At the GGA-PBE level, a NiCoSi(110) slab (space group No. 216) (7.6 Å thick film) shows a mean distance to the closest neighbouring atom of 2.252 angstrom, a distance between the top and bottom atomic planes of the slab of 6.236 angstrom and a closest atom–atom distance of 2.199 angstrom.
According to GGA-PBE, Pd substituting for Pt in Sn2ZnPt (space group No. 164) (1 of 9 replaced) has a DOS within ~0.4 eV of EF of 0.427 states/eV per atom.
According to GGA-PBEsol, a rutile GeO2(100) slab (6.6 Å thick film) has a valence band maximum below the vacuum level of 8.47 eV.
According to GGA-PBEsol, a TiS2(110) slab (space group No. 122) (9.6 Å thick film) (remark: doubtful: the cells may differ in a second way, such as a distortion that only some of them made, so their differences needn't come from the stated change) has a mean distance to the closest neighbouring atom of 2.242 angstrom, a distance between the top and bottom atomic planes of the slab of 7.950 angstrom and a closest atom–atom distance of 2.205 angstrom.
At the HSE06@PBE level, a GaAlAs2(010) slab (space group No. 8) (4.0 Å thick film) shows a valence band maximum below the vacuum level of 6.06 eV.
At the GGA-PBE level, a B1 SrO(001) slab (10.4 Å thick film) shows an EA of 1.19 eV. Measurements on SrO (Fm-3m) find an electron affinity of 1 eV.
At the GGA-PBE level, an AgPS3(110) slab (space group No. 12) (22.6 Å thick film) shows a surface formation energy of 0.05 J m⁻².
According to GLLB-SC, wurtzite ZnSe (space group No. 186) has a computed minimum direct energy gap of 2.438 eV. In experiments on it, the band gap is 2.8 eV (wurtzite, 0 K, direct).